Calculated properties

Crystal & Symmetry & Method & Remark & Result \\
\hline
P63/mmc PtSn(10-10) on 4H SiC(11-20) & - & r2SCAN+rVV10 & - & shortest distance across 2.14 Å; interface dipole -0.583 eV \\
P63/mmc Nb2GaC(0001) on R-3c AlF3(0001) & - & r2SCAN+rVV10 with HSE06 band edges & this method failed a lab check: a barrier's change between two metals on one substrate & electron barrier 2.97 eV; hole barrier 7.78 eV \\
orthorhombic NbB(111)/rhombohedral LiTaO₃(11-20) junction & - & r2SCAN+rVV10 & - & shortest distance across 2.03 Å; interface dipole -0.370 eV \\
TaSe₂ in bilayer form & - & r2SCAN+rVV10 & this method failed a lab check: work of separation & work of separation 0.358 J/m² \\
orthorhombic PtSi(101)/cubic BP(110) junction & - & r2SCAN+rVV10 & this method failed a lab check: work of separation & work of separation 1.93 J/m² \\
hexagonal Ta₂AlC(0001)/bcc W(110) junction & - & r2SCAN+rVV10 & - & work of separation 5.91 J/m²; shortest distance across 2.64 Å; contact potential 0.0995 eV \\
P63/mmc Zr2InN(0001) on P63/mmc MoS2(0001) & - & r2SCAN+rVV10 with HSE06 band edges & this method failed a lab check: a barrier's change between two metals on one substrate & electron barrier 0.636 eV; hole barrier 0.810 eV \\
tetragonal MoSi₂(110)/monoclinic In₆S₇(001) junction & - & r2SCAN+rVV10 & - & shortest distance across 2.31 Å; interface dipole -0.637 eV \\
interface between Mg(0001) and Ti-terminated Ti₃AlC₂(0001) (312 MAX type) & - & r2SCAN+rVV10 & - & work of separation 2.61 J/m²; work of adhesion (at most twice the metal's surface energy) 1.33 J/m²; contact angle 0 degrees; spacing 2.65 Å \\
SrTiO3/SrSnO3 on LaAl0.25Sc0.75O3(001) & - & a dielectric-dependent hybrid + spin-orbit coupling & - & hole barrier from the first layer into the second 1.03 eV; computed first layer's gap 3.37 eV; computed second layer's gap 4.54 eV \\
P4/mmm MnPt(110) on Fm-3m ThO2(110) & - & r2SCAN+rVV10 & this method failed a lab check: work of separation & work of separation 1.62 J/m² \\
cubic LaSe(100)/hexagonal BeO(10-10) junction & - & r2SCAN+rVV10 & - & shortest distance across 2.45 Å; interface dipole -0.237 eV \\
cubic CoGa(110)/cubic GaAs(110) junction & - & r2SCAN+rVV10 & - & shortest distance across 2.39 Å; interface dipole 0.839 eV \\
cubic TbHg(111)/rhombohedral In₆WO₁₂(0001) junction & - & r2SCAN+rVV10 & - & shortest distance across 2.09 Å; interface dipole -1.26 eV \\
InP/ZnCdSe (50% Zn) heterojunction, (110) orientation, at the in-plane lattice constant of InP & - & HSE06 + spin-orbit coupling & - & hole barrier from the first layer into the second 0.431 eV; computed first layer's gap 1.38 eV; computed second layer's gap 1.75 eV \\
intermetallic Zr₃Pd₄Bi₄ & I-42m, #121 & r2SCAN meta-GGA & - & density 9.54 g/cm³; energy above competing phases -30 meV/atom; cohesive energy 4.47 eV/atom \\
cubic PbSe(100)/cubic SnTe(100) junction & - & r2SCAN+rVV10 & - & work of separation 0.649 J/m²; shortest distance across 3.03 Å; interface dipole -0.211 eV \\
AuCu3-type YSn₃ & Pm-3m, #221 & r2SCAN meta-GGA & - & density 7.14 g/cm³; energy above competing phases 82 meV/atom; cohesive energy 3.87 eV/atom; states at Fermi level 0.60 per eV per atom \\
hexagonal Mg(10-11)/cubic Pd₁₆S₇(110) junction & - & r2SCAN+rVV10 & - & work of separation 2.92 J/m²; shortest distance across 2.45 Å; contact potential -1.17 eV \\
cubic BaZrO₃(110)/tetragonal CdGeAs₂(101) heterojunction & - & r2SCAN+rVV10 with HSE06 band edges & - & valence offset (film less substrate) -2.68 eV; conduction offset (film less substrate) 1.55 eV \\
amorphous Al₂O₃ covered by Zn & - & r2SCAN meta-GGA & a learned potential made the glass; this method failed a lab check: effective work function on HfO₂ & effective work function 3.90 eV \\
interface between amorphous Ga₀.₈Si₀.₂O₁.₆ and GaN & - & r2SCAN with hybrid band edges & a learned potential made the glass; this method failed a lab check: barrier for electrons & electron barrier 1.07 eV \\
trigonal BaSb₂O₆(11-20) covered by hexagonal Pd₂Si(11-21) & - & r2SCAN+rVV10 with HSE06 band edges & this method failed a lab check: a barrier's change between two metals on one substrate & electron barrier 1.47 eV; hole barrier 3.40 eV \\
cubic CdSe(110) covered by trigonal Sc₂C(0001) & - & r2SCAN+rVV10 with HSE06 band edges & this method failed a lab check: a barrier's change between two metals on one substrate & electron barrier -0.337 eV; hole barrier 1.73 eV \\